Computed values

compound, symmetry, theory, remark, magnetic moment [μ_B/atom]
MnFeO2(OH), #61, r2SCAN+U+rVV10, -, 0.00
SrAgAl, P63/mmc, DFT (r2SCAN), -, 0.00
ZnGeSiO5, #2, DFT (r2SCAN), -, 0.00
hexagonal germanium dioxide, -, r2SCAN+U, -, 0.00
Ca2Cu5N3, #123, DFT (r2SCAN), -, 0.00
Ba3MoOSe4, C2/m, DFT (r2SCAN), the magnetic order is undecided, 0.00
La2Fe3RhGe4, #115, DFT (r2SCAN), -, 0.00
B2Te3S6, R-3c, DFT (r2SCAN), -, 0.00
Au2VSb, #51, r2SCAN+rVV10, the magnetic order is undecided, 0.07
VSbF8, #4, r2SCAN+rVV10, -, 0.00
HfTaCo2, #225, DFT (r2SCAN), -, 0.73
Ga3Al10O17, Cmcm, DFT (r2SCAN), -, 0.00